[the study of adsorption in HSE06 (starting from r²SCAN+rVV10's structures)] InSb3Se6 (P21/m), (10-2) surface: HSE06 adsorption energy of CO = -0.03 eV
[the study of adsorption in HSE06 (starting from r²SCAN+rVV10's structures)] Ag2CdGeTe2Se2 (101) surface (C2), slab: large: HSE06 adsorption energy of CO = -0.13 eV
[the study of adsorption in HSE06 (starting from r²SCAN's structures)] Ti5B6 (010) surface (Cmmm): HSE06 adsorption energy of CO = -3.738 eV
[the study of adsorption in HSE06 (starting from r²SCAN+rVV10's structures)] LiTbS2 (0001) surface (R-3m): HSE06 adsorption energy of CO = -0.23 eV
[the study of adsorption in HSE06 (starting from r²SCAN's structures)] La3BeAlS7 (10-10) surface (P63): HSE06 adsorption energy of CO = -0.34 eV
[the study of adsorption in HSE06 (starting from r²SCAN's structures)] chalcopyrite ZnSiAs2 (I-42d), (110) surface: HSE06 adsorption energy of CO = -0.36 eV
[the study of adsorption in HSE06 (starting from r²SCAN's structures)] Zn2TaN3 (Cmc21), (100) surface: HSE06 adsorption energy of CO = -0.34 eV
[the study of adsorption in HSE06 (starting from r²SCAN's structures)] AgHg2BS4 (010) surface (Pmn21): HSE06 adsorption energy of CO = -0.08 eV